Computed values

formula; symmetry; system; method; remark; result
CoAl; Pm-3m; C trapped at a vacancy of Co, C next to 1 Co and 4 Al; r2SCAN meta-GGA; run without spin, though r2SCAN would give the crystal moments; "shortest C-Co distance 1.93 Å; shortest C-Al distance 2.04 Å; distance of C from the nearest ideal Co site (a vacated one) 0.96 Å"
Co1 Si1; #198; C_{i} migration, highest-energy TS for 3D migration, C coordination: 2 Co + 2 Si; r2SCAN meta-GGA; -; "shortest C-Co distance 1.75 Å; shortest C-Si distance 1.77 Å; distance of C from the nearest ideal Si site 1.35 Å; length of C's hop 1.76 Å"